Computed values

bare (110) face of Cu, recoil ejection of Cu from the surface, kick along the outward normal to the Cu atom, which has 11 Cu-Cu bonds to the surface and lies 1.14 Å below the highest atom, 0.72 nm² cell at 0 K
functional: r²SCAN
mean length of its Cu-Cu bonds to the surface (before the kick): 2.52 Å
Bader charge on the kicked Cu atom before the kick: -0.01 e
mean partial charge from Bader analysis on the copper attached to it before momentum transfer: 0.00 e